| compound | system | theory | remark | binding energy E$_b$ of the nitrogen 1s level with respect to the vacuum level of the surface without adsorbates (calibrated to one measured line) [eV] |
|---|---|---|---|---|
| dried amorphous SiO$_2$ surface with strained, exposed Si and a free OH density of 1.4 nm⁻² | N atom (bonded to 2 C and Si, and to Si of the surface) of intact adsorbed SiH3(NiPr2), surface coverage 0.69 nm⁻² | HSE06 ΔSCF on r2SCAN+rVV10 geometries | its lab check passed, but had no case like this; one small patch, and a learned potential made the glass; the surface is metastable, as it has a lower form; at best metastable, as a reacted form is lower | 405.84 |